formula; space group; system; functional; remark; CBM effective mass [mₑ]
AlCa2LiSe4; I-4, no. 82; -; PBEsol; -; 0.31
β-SeSn; -; -; HSE06; -; 0.18
MnO6PbW; P312, no. 149; -; vdW-DF-C09; doubtful; 1.74
CaCl6K2Pb; Fm-3m, no. 225; -; HSE06; -; 0.71
AgClH2O; Pmma, no. 51; (001)-plane biaxial strain: -1%; r2SCAN; -; 0.38
O3SiZn; R3c, no. 161; -; HSE06; -; 0.34
NaNbO2; P-6m2, no. 187; -; HSE06; -; 0.90
AlO3Si; P-31m, no. 162; (0001)-plane biaxial strain: +0.5%; r2SCAN; doubtful; 2.50